[PBE] ZrCo6Ge6 (10-11) surface [P6/mmm, hexagonal], slab thickness = 11.5 Å: average distance from each atom to its closest neighbor = 2.423 Å, height difference between the highest and lowest nuclei in the film = 10.37 Å, shortest nearest-neighbor distance = 2.311 Å
[PBEsol] RhGe (rhodium germanide) [Pnma, orthorhombic], (001) face, slab thickness = 9.7 Å: average distance from each atom to its closest neighbor = 2.442 Å, height difference between the highest and lowest nuclei in the film = 8.542 Å, shortest nearest-neighbor distance = 2.432 Å
[PBEsol] InGaNAs (11-20) surface [P3m1, trigonal], slab thickness = 7.5 Å: average distance from each atom to its closest neighbor = 2.073 Å, height difference between the highest and lowest nuclei in the film = 6.787 Å, shortest nearest-neighbor distance = 1.842 Å
[PBE] GaAl [R-3m], (10-10) surface, 5.0 Å film: average distance from each atom to its closest neighbor = 2.648 Å, height difference between the highest and lowest nuclei in the film = 3.067 Å, shortest nearest-neighbor distance = 2.587 Å
[PBE+D3(BJ)] Bi2Sb2STe5 [Pm], sheet, 3 layers: average distance from each atom to its closest neighbor = 2.939 Å, out-of-plane distance between the outermost atoms = 27.55 Å, mean interlayer distance = 10.02 Å
[PBE] Sr2F3Cl (11-20) surface [R3m, rhombohedral], slab thickness = 8.3 Å: average distance from each atom to its closest neighbor = 2.458 Å, height difference between the highest and lowest nuclei in the film = 6.893 Å, shortest nearest-neighbor distance = 2.306 Å
[PBEsol] CoNiSi4 (100) surface [Pmmn, orthorhombic], slab thickness = 3.8 Å: average distance from each atom to its closest neighbor = 2.280 Å, height difference between the highest and lowest nuclei in the film = 2.058 Å, shortest nearest-neighbor distance = 2.268 Å
[PBEsol] ScAg, (110) surface slab, thickness of about 10 Å, with substitution of the outermost Sc by Mg: average distance from each atom to its closest neighbor = 2.856 Å, out-of-plane distance between the outermost atoms = 7.038 Å, minimum distance d_min from a substitution site to any atom in the rest of the slab = 2.914 Å
[PBE] LuAuGe (11-20) surface [P63mc, hexagonal], slab thickness = 8.9 Å: average distance from each atom to its closest neighbor = 2.680 Å, height difference between the highest and lowest nuclei in the film = 7.098 Å, shortest nearest-neighbor distance = 2.605 Å
[PBE] Fe2CoNi (110) surface [Pmmm, orthorhombic], slab thickness = 4.1 Å: average distance from each atom to its closest neighbor = 2.358 Å, height difference between the highest and lowest nuclei in the film = 2.201 Å, shortest nearest-neighbor distance = 2.343 Å
[PBE] VN (vanadium nitride) [P63/mmc, hexagonal], (11-20) face, slab thickness = 5.5 Å: average distance from each atom to its closest neighbor = 1.924 Å, height difference between the highest and lowest nuclei in the film = 3.990 Å, shortest nearest-neighbor distance = 1.891 Å
[PBEsol] Fe2AlB2 MAB phase (100) surface, slab thickness = 7.2 Å: average distance from each atom to its closest neighbor = 1.977 Å, height difference between the highest and lowest nuclei in the film = 5.849 Å, shortest nearest-neighbor distance = 1.756 Å